Crystal; Symmetry; System; Method; Principal component of A(¹⁴N) with the smallest absolute value [MHz]; ¹⁴N A-tensor eigenvalue of intermediate magnitude [MHz]; Largest-magnitude principal value of the ¹⁴N hyperfine tensor [MHz]; Core spin-polarisation contribution to the ¹⁴N Fermi contact term [MHz]
wurtzite GaN; P63mc; Ca on Ga's site, charge +1, spin 1, about Cs symmetry, nucleus: N with 3 Ga at 1.96 to 1.98 Å and 1 Ca at 2.26 Å, with the most spin, mean of 2 alike; hybrid DFT (HSE06); -4.19; -4.21; 48.5; -17.9
wurtzite AlN; P63mc; Li on Al's site next to Zn on Al's site, charge 0, spin 3/2, about Cs symmetry, nucleus: N with 3 Al at 1.86 to 1.87 Å and 1 Li at 2.02 Å, 3.29 Å from the atom with the most spin; hybrid DFT (HSE06); 2.80; 3.09; 9.75; -3.04
h-BN; -; N–Mg defect pair (N_B–Mg_B), at the measured lattice, charge 0, spin 1/2, about C1 symmetry, nucleus: N with 1 N at 1.41 Å and 2 B at 1.46 to 1.54 Å, 1.41 Å from the atom with the most spin; hybrid DFT (HSE06); -4.28; -4.76; 7.91; -3.04